First-principles data

HfSnPt3Se10 in P3m1, No. 156, at 1.5 gigapascals; rVV10 (remark: without LO-TO splitting); highest phonon wavenumber at q = 0 (without LO–TO splitting) 239 cm⁻¹